First-principles data

At the DFT-r2SCAN level, Pr₂Tb₂ScSi₄ in P2₁/c, monoclinic shows a ρ_calc of 5.88 g/cm^3 and a total density of states (TDOS) at EF of 0.697 per eV per atom.
According to r2SCAN+rVV10, BiPtSe in P2₁3, cubic has a ρ_calc of 11.80 g/cm^3, a decomposition energy (negative if stable) of -32 meV per atom, an atomisation energy per atom of 4.15 eV atom⁻¹ and a total density of states (TDOS) at EF of 0.46 per eV per atom.
At the DFT-r2SCAN level, Sc₃Fe₈Al in R3m, rhombohedral shows a ρ_calc of 5.94 g/cm^3, a decomposition energy (negative if stable) of 33 meV per atom, an atomisation energy per atom of 4.57 eV atom⁻¹ and a total density of states (TDOS) at EF of 0.56 per eV per atom.
According to DFT-r2SCAN, Cs2K7 in R-3m has a ρ_calc of 1.09 g/cm^3, a decomposition energy (negative if stable) of 24 meV per atom, an atomisation energy per atom of 0.79 eV atom⁻¹ and a total density of states (TDOS) at EF of 0.82 per eV per atom.
According to DFT-r2SCAN, AsN₉ in P2₁/c, monoclinic has a ρ_calc of 2.26 g/cm^3, a decomposition energy (negative if stable) of 698 meV per atom and an atomisation energy per atom of 3.91 eV atom⁻¹.
At the DFT-r2SCAN level, CoRu₃Sn in Cm, monoclinic shows a ρ_calc of 11.09 g/cm^3, a decomposition energy (negative if stable) of 261 meV per atom, an atomisation energy per atom of 5.16 eV atom⁻¹ and a total density of states (TDOS) at EF of 0.99 per eV per atom.
At the r2SCAN+rVV10 level, Hg₁₂Be₃Se₁₅S in P1, triclinic (non-spin-polarized) shows a ρ_calc of 7.59 g/cm^3 and an atomisation energy per atom of 2.38 eV atom⁻¹.
At the DFT-r2SCAN level, Nb5W2 in R-3m shows a ρ_calc of 11.43 g/cm^3, a decomposition energy (negative if stable) of 7 meV per atom, an atomisation energy per atom of 6.90 eV atom⁻¹ and a total density of states (TDOS) at EF of 0.97 per eV per atom.